Simulation summary

r²SCAN predicts that a (001)-oriented tetragonal In₃Ru surface (space group P4₂/mnm) (10.8 Å film) has a surface energy of 1.44 J m⁻².

PBEsol gives a (100)-oriented tetragonal GaIn₂P₃ surface (space group I-4m2) (6.1 Å film) a surface energy of 0.78 J m⁻².

WC predicts that a (10-10)-oriented wurtzite magnesium telluride surface (8.0 Å film) (remark: doubtful: it includes the strain energy of another functional's geometry) has a surface energy of 0.31 J m⁻².

PBE+D3(BJ) gives a (11-20)-oriented trigonal GaAl₂P₂As surface (space group P3m1) (3.9 Å film) (remark: doubtful: it includes the strain energy of another functional's geometry) a surface energy of 0.86 J m⁻².

MEAM (force field) gives a (100)-oriented monoclinic NiFe₄ surface (space group C2/m) (5.8 Å film) a surface energy of 2.41 J m⁻².

SevenNet-l3i5 (machine-learned potential) predicts that a (100)-oriented tetragonal BiAgOTe surface (space group P4/nmm) (6.1 Å film) has a surface energy of 0.43 J m⁻².

PBE gives a (111)-oriented antifluorite dirhodium phosphide surface (12.7 Å film) (remark: doubtful: it includes the strain energy of another functional's geometry) a surface energy of 1.51 J m⁻².

PBE+D3 gives the (111) surface of vacancy-ordered double perovskite Cs2SnBr6 (space group Fm-3m) (18.7 Å film) (remark: doubtful: it includes the strain energy of another functional's geometry) a surface energy of 0.18 J m⁻².

r²SCAN gives a (111)-oriented L12 Ti₃Au surface (7.0 Å film) a surface energy of 1.98 J m⁻².

PBE predicts that a (0001)-oriented corundum-type indium sesquioxide surface (space group R-3c) (4.9 Å film) (remark: doubtful: it includes the strain energy of another functional's geometry) has a surface energy of 1.15 J m⁻².

BLYP gives a (110)-oriented tetragonal Al₄PtCoRu₂ surface (space group P4/mmm) (10.5 Å film) (remark: doubtful: it includes the strain energy of another functional's geometry) a surface energy of 1.22 J m⁻².

SevenNet-0 (machine-learned potential) gives a (001)-oriented FeSi-type RuGe surface (7.2 Å film) a surface energy of 1.18 J m⁻².

PBE predicts that the (010) surface of FeCo (space group Cmmm) (16.2 Å film) has a surface energy of 2.27 J m⁻².

MACE-MPA-0+D3(BJ) (machine-learned potential) gives a (010)-oriented orthorhombic GaInN₂ surface (space group Pmc2₁) (17.5 Å film) a surface energy of 1.68 J m⁻².

r²SCAN predicts that a (010)-oriented orthorhombic MoW₃Si₈ surface (space group Immm) (3.9 Å film) (remark: doubtful: it includes the strain energy of another functional's geometry) has a surface energy of 2.53 J m⁻².

PET-OMat-S (machine-learned potential) predicts that a (110)-oriented tetragonal NiCs₂O₂ surface (space group I4/mmm) (9.2 Å film) has a surface energy of 0.13 J m⁻².

LDA gives a (110)-oriented tetragonal HfSnO₄ surface (space group I4₁md) (9.7 Å film) (remark: doubtful: it includes the strain energy of another functional's geometry) a surface energy of 1.62 J m⁻².

PBE gives a (010)-oriented monoclinic GeSi₂N₄ surface (space group P2₁/m) (4.4 Å film) (remark: doubtful: it includes the strain energy of another functional's geometry) a surface energy of 2.50 J m⁻².

PBEsol+D3 predicts that a (010)-oriented orthorhombic ZnNa₂GeO₄ surface (space group C222₁) (7.7 Å film) (remark: doubtful: it includes the strain energy of another functional's geometry) has a surface energy of 1.29 J m⁻².

PBE predicts that the (001) surface of ferruccite (NaBF4) (space group Cmcm) (10.3 Å film) (remark: doubtful: it includes the strain energy of another functional's geometry) has a surface energy of 0.09 J m⁻².

PET-OMat-S (machine-learned potential) predicts that a (11-20)-oriented rhombohedral AlInAsSb surface (space group R3m) (6.5 Å film) has a surface energy of 0.40 J m⁻².

PBE predicts that a (100)-oriented tetragonal Al₅PAs₄ surface (space group I-4) (17.8 Å film) (remark: doubtful: it includes the strain energy of another functional's geometry) has a surface energy of 1.31 J m⁻².

SevenNet-l3i5 (machine-learned potential) predicts that a (010)-oriented orthorhombic Al₄CuTi surface (space group Amm2) (7.9 Å film) has a surface energy of 1.23 J m⁻².

PBE gives the (110) surface of W (space group Im-3m) (6.7 Å film) a surface energy of 3.41 J m⁻². When W (Im-3m) is measured, the mean surface energy is 2.765 J/m².

PET-MAD-S 1.6 (machine-learned potential) predicts that a (11-20)-oriented CuPt-ordered In₂SbAs surface (4.4 Å film) has a surface energy of 0.42 J m⁻².

PBE gives the (100) surface of TiSi (space group Cmmm) (3.6 Å film) (remark: doubtful: it includes the strain energy of another functional's geometry) a surface energy of 1.47 J m⁻².

r²SCAN gives a (010)-oriented orthorhombic MoWC surface (space group Pna2₁) (6.1 Å film) (remark: doubtful: it includes the strain energy of another functional's geometry) a surface energy of 3.16 J m⁻².

PET-OMat-S (machine-learned potential) gives the (110) surface of PbGe (space group F-43m) (13.6 Å film) a surface energy of 0.47 J m⁻².

PBEsol predicts that the (10-10) facet of trigonal lithium hexafluorostannate (Li₂SnF₆) (space group P-31m) (8.7 Å film) (remark: doubtful: it includes the strain energy of another functional's geometry) has a surface energy of 0.29 J m⁻².

PBEsol gives a (11-20)-oriented L11 CuNi surface (3.8 Å film) a surface energy of 2.82 J m⁻².

SevenNet-l3i5 (machine-learned potential) gives a (010)-oriented orthorhombic FeCrAs₂ surface (space group Pmc2₁) (18.1 Å film) a surface energy of 1.76 J m⁻².

PBE predicts that a (100)-oriented tetragonal GaRbF₄ surface (space group I-4m2) (7.4 Å film) (remark: doubtful: it includes the strain energy of another functional's geometry) has a surface energy of 0.05 J m⁻².